Y<sub>6</sub>NiAs<sub>2</sub> [P-62m]; r2SCAN meta-GGA; d<sub>NN</sub>(Y–Ni) 2.81 Å; d<sub>NN</sub>(Y–As) 3.08 Å
HfRh<sub>5</sub>Ge [P4/mmm]; r2SCAN meta-GGA; d<sub>NN</sub>(Rh–Ge) 2.46 Å; d<sub>NN</sub>(Hf–Rh) 2.76 Å; distance between nearest rhodium atoms 2.76 Å
Y4MgCr3O12 [P-1]; r2SCAN+U; d<sub>NN</sub>(Cr–O) 1.89 Å; d<sub>NN</sub>(Mg–O) 2.00 Å; d<sub>NN</sub>(Y–O) 2.21 Å
Sc5Mg [Cm]; r2SCAN meta-GGA; distance between nearest scandium atoms 3.19 Å; d<sub>NN</sub>(Sc–Mg) 3.22 Å
Sc4Pd5Zn [P4/mmm]; r2SCAN meta-GGA; d<sub>NN</sub>(Pd–Zn) 2.70 Å; d<sub>NN</sub>(Sc–Pd) 2.80 Å
Ca2Pt3Ge5 [Cmc21]; r2SCAN meta-GGA; d<sub>NN</sub>(Pt–Ge) 2.47 Å; d<sub>NN</sub>(Ca–Pt) 2.85 Å; d<sub>NN</sub>(Ca–Ge) 2.94 Å
OsO<sub>2</sub>F<sub>3</sub> [P2<sub>1</sub>/c]; r2SCAN+rVV10; d<sub>NN</sub>(Os–O) 1.65 Å; d<sub>NN</sub>(Os–F) 1.86 Å
Zr<sub>4</sub>AlC<sub>2</sub>S [P-6m2]; r2SCAN meta-GGA; d<sub>NN</sub>(Zr–C) 2.31 Å; d<sub>NN</sub>(Zr–S) 2.68 Å; d<sub>NN</sub>(Zr–Al) 3.05 Å
Zr<sub>2</sub>TiNi<sub>4</sub>As<sub>4</sub> [Pm]; r2SCAN meta-GGA; d<sub>NN</sub>(Ni–As) 2.32 Å; d<sub>NN</sub>(Zr–As) 2.61 Å; d<sub>NN</sub>(Ti–As) 2.66 Å
LiEuCo<sub>4</sub>P<sub>4</sub> [P4/mmm]; r2SCAN meta-GGA; d<sub>NN</sub>(Co–P) 2.18 Å; d<sub>NN</sub>(Li–P) 2.85 Å; d<sub>NN</sub>(Eu–P) 3.08 Å
DyNiBi [F-43m]; r2SCAN meta-GGA; d<sub>NN</sub>(Dy–Ni) 2.78 Å; d<sub>NN</sub>(Ni–Bi) 2.78 Å
LaNi<sub>6</sub>Al<sub>6</sub> [Immm]; r2SCAN meta-GGA; distance between nearest nickel atoms 2.46 Å; d<sub>NN</sub>(Ni–Al) 2.47 Å; d<sub>NN</sub>(La–Al) 2.90 Å
YScCu<sub>3</sub> [Cmcm]; r2SCAN meta-GGA; distance between nearest copper atoms 2.42 Å; d<sub>NN</sub>(Sc–Cu) 2.70 Å; d<sub>NN</sub>(Y–Cu) 2.98 Å
TbCuB<sub>5</sub>O<sub>10</sub> [Ibam]; r2SCAN+U; d<sub>NN</sub>(B–O) 1.34 Å; d<sub>NN</sub>(Cu–O) 1.97 Å; d<sub>NN</sub>(Tb–O) 2.27 Å
Y5InSe4 [I4/m]; r2SCAN+rVV10; d<sub>NN</sub>(Y–Se) 2.89 Å; d<sub>NN</sub>(Y–In) 2.92 Å
KLiMgO<sub>2</sub> [C2/m]; r2SCAN meta-GGA; d<sub>NN</sub>(Li–O) 1.92 Å; d<sub>NN</sub>(Mg–O) 1.96 Å; d<sub>NN</sub>(K–O) 2.87 Å
tetragonal Mg2Co5ZnB2 [No. 127]; r2SCAN meta-GGA; d<sub>NN</sub>(Co–B) 2.01 Å; d<sub>NN</sub>(Co–Zn) 2.47 Å; d<sub>NN</sub>(Mg–B) 2.50 Å
InAlSb<sub>2</sub> [R3m]; r2SCAN+rVV10; d<sub>NN</sub>(Al–Sb) 2.66 Å; d<sub>NN</sub>(In–Sb) 2.78 Å
AcTi<sub>4</sub>S<sub>8</sub> [R-3m]; r2SCAN meta-GGA; d<sub>NN</sub>(Ti–S) 2.43 Å; d<sub>NN</sub>(Ac–S) 2.93 Å
Rh<sub>2</sub>Ir [Immm]; r2SCAN meta-GGA; distance between nearest rhodium atoms 2.66 Å; d<sub>NN</sub>(Rh–Ir) 2.69 Å
Ag<sub>6</sub>Au<sub>2</sub>Se<sub>3</sub>S [C2]; r2SCAN meta-GGA; d<sub>NN</sub>(Au–S) 2.36 Å; d<sub>NN</sub>(Au–Se) 2.47 Å; d<sub>NN</sub>(Ag–S) 2.65 Å; d<sub>NN</sub>(Ag–Se) 2.73 Å
La<sub>2</sub>NTe [P4/nmm]; r2SCAN+rVV10; d<sub>NN</sub>(La–N) 2.26 Å; d<sub>NN</sub>(La–Te) 3.36 Å
Sc<sub>4</sub>Ga<sub>3</sub>Sn [Pmm2]; r2SCAN meta-GGA; distance between nearest gallium atoms 2.56 Å; d<sub>NN</sub>(Ga–Sn) 2.70 Å; d<sub>NN</sub>(Sc–Ga) 2.80 Å
SrCrIn<sub>5</sub> [P4/mmm]; r2SCAN meta-GGA; d<sub>NN</sub>(Cr–In) 2.86 Å; distance between nearest indium atoms 3.05 Å; d<sub>NN</sub>(Sr–In) 3.37 Å
PdAu<sub>3</sub> [Pmmn]; r2SCAN meta-GGA; distance between nearest gold atoms 2.83 Å; d<sub>NN</sub>(Pd–Au) 2.85 Å
Ir<sub>4</sub>Sn<sub>3</sub>Si [Pm]; r2SCAN meta-GGA; d<sub>NN</sub>(Ir–Si) 2.44 Å; d<sub>NN</sub>(Ir–Sn) 2.58 Å
Ba2NiCl6 [P21/c]; r2SCAN+U+rVV10; d<sub>NN</sub>(Ni–Cl) 2.39 Å; d<sub>NN</sub>(Ba–Cl) 3.09 Å
SrAg<sub>2</sub>AuIn [Imm2]; r2SCAN meta-GGA; d<sub>NN</sub>(Ag–Au) 2.72 Å; distance between nearest silver atoms 2.81 Å; d<sub>NN</sub>(Ag–In) 2.83 Å; d<sub>NN</sub>(Sr–Au) 3.31 Å
DyMn<sub>4</sub>Al<sub>8</sub> [I4/mmm]; r2SCAN meta-GGA; distance between nearest manganese atoms 2.54 Å; d<sub>NN</sub>(Mn–Al) 2.57 Å; d<sub>NN</sub>(Dy–Al) 3.04 Å
CaPuGe<sub>2</sub>O<sub>7</sub> [C2]; r2SCAN+U; d<sub>NN</sub>(Ge–O) 1.74 Å; d<sub>NN</sub>(Pu–O) 2.23 Å; d<sub>NN</sub>(Ca–O) 2.32 Å
Er<sub>2</sub>Rh<sub>3</sub>Ge [R-3m]; r2SCAN meta-GGA; d<sub>NN</sub>(Rh–Ge) 2.52 Å; d<sub>NN</sub>(Er–Rh) 2.87 Å
SrYZn<sub>2</sub> [P4/mmm]; r2SCAN meta-GGA; d<sub>NN</sub>(Y–Zn) 3.04 Å; d<sub>NN</sub>(Sr–Zn) 3.41 Å